rev-vdW-DF2 predicts that a Pt cluster of 5 atoms on the Si(111) surface, each top Si site bearing a single CH3 (lowest-energy structure found, unreacted with the surface) (remark: the same calculation in r2SCAN+rVV10 missed its lab check; a larger cell may hold a lower, longer shape; rests on an intact structure that is metastable against reacting with the surface) has an E_f/atom, referenced to the bulk metal of 2.53 eV and an energy required to break up into separate 3- and 2-atom clusters on the surface of 2.37 eV. r2SCAN+rVV10 gives Ni_2/α-cristobalite SiO2(101), F coverage 4.9 per nm² (lowest-energy structure found, unreacted with the surface) (remark: this method missed its lab check; rests on an intact structure that is metastable against reacting with the surface; the flat form isn't level) an E_f/atom, referenced to the bulk metal of 3.28 eV and an energy released per atom on forming the adsorbed cluster from free gas-phase atoms (positive if exothermic) of 1.57 eV. r2SCAN+rVV10 predicts that a 4-atom Pd cluster on the bare TiN(100) surface (lowest-energy structure found, unreacted with the surface) (remark: this method missed its lab check; this method wrongly makes the bulk metal magnetic) has an E_f/atom, referenced to the bulk metal of 0.96 eV. rev-vdW-DF2 gives the clean m-HfO2(-111) surface with an adsorbed Ru_2 cluster (lowest-energy structure found, unreacted with the surface) (remark: the same calculation in r2SCAN+rVV10 missed its lab check) an E_f/atom, referenced to the bulk metal of 3.41 eV and an energy released per atom on forming the adsorbed cluster from free gas-phase atoms (positive if exothermic) of 3.75 eV. rev-vdW-DF2 gives Ru_6/hydroxylated α-Al2O3(0001) with 15.3 μ-OH per nm² (lowest-energy structure found, unreacted with the surface) (remark: the same calculation in r2SCAN+rVV10 missed its lab check) an E_f/atom, referenced to the bulk metal of 2.86 eV, an energy released per atom on forming the adsorbed cluster from free gas-phase atoms (positive if exothermic) of 4.30 eV, an energy required to break up into separate 4- and 2-atom clusters on the surface of 5.48 eV and an energy required to break up into separate 3- and 3-atom clusters on the surface of 6.95 eV. r2SCAN+rVV10 gives Co_6 adsorbed on the (2×2) O(hcp)/Ru(0001) surface at 0.25 ML O coverage (lowest-energy structure found, unreacted with the surface) (remark: this method missed its lab check; a much lower form may have been missed; a larger cell may hold a lower, longer shape; rests on an intact structure that is metastable against reacting with the surface; the slab's magnetism may be an artefact; the reference is hcp Co, though this method puts fcc lower) an E_f/atom, referenced to the bulk metal of 0.89 eV. rev-vdW-DF2 predicts that 6-atom Cu nucleus on a substrate-free MoS2 monolayer with one S vacancy for every 16 top S sites (lowest-energy structure found, unreacted with the surface) (remark: the same calculation in r2SCAN+rVV10 missed its lab check) has an E_f/atom, referenced to the bulk metal of 1.00 eV and an energy released per atom on forming the adsorbed cluster from free gas-phase atoms (positive if exothermic) of 2.59 eV. GGA-PBEsol gives Ag 5-mer on clean Ge(100) reconstructed p(2×2) with buckled dimers (lowest-energy structure found, unreacted with the surface) (remark: the same calculation in r2SCAN+rVV10 missed its lab check) an E_f/atom, referenced to the bulk metal of 0.44 eV, an energy released per atom on forming the adsorbed cluster from free gas-phase atoms (positive if exothermic) of 2.65 eV and an energy required to break up into separate 3- and 2-atom clusters on the surface of 0.76 eV. r2SCAN+rVV10 gives a 5-atom Pd cluster on bare β-Mo2N(001) (lowest form found, unreacted with the surface) (remark: this method missed its lab check; the slab's magnetism may be an artefact; this method wrongly makes the bulk metal magnetic) an E_f/atom, referenced to the bulk metal of -0.03 eV.